formula, space group, case, functional, electron work function [eV]
Zr₄C₂TeSe, P6̄m2, "(112̄0) surface plane, thickness t = 6.9 Å", r2SCAN, 3.71